orthorhombic-I ZrO2 [Pbca], Nb on Zr's site by r²SCAN with HSE06 band edges => number of unpaired electrons per defect of charge +1 0.00, number of unpaired electrons per defect of charge 0 1, number of unpaired electrons per defect of charge -1 2
wolframite TaInO4 [P2/c], Mg_In by r²SCAN with HSE06 band edges (remark: further charges may be stable) => number of unpaired electrons per defect of charge 0 1, number of unpaired electrons per defect of charge -1 0.00
Zn3MgO4 [Pmn2_1], Li_Mg by r²SCAN with HSE06 band edges (remark: further charges may be stable) => number of unpaired electrons per defect of charge 0 1, number of unpaired electrons per defect of charge -1 0.00
double perovskite Ca3TeO6, Cl_O, atomic position 4e: 0.26, 0.73, 0.43 by r²SCAN with HSE06 band edges => number of unpaired electrons per defect of charge +1 0.00, number of unpaired electrons per defect of charge 0 1, number of unpaired electrons per defect of charge -1 0.00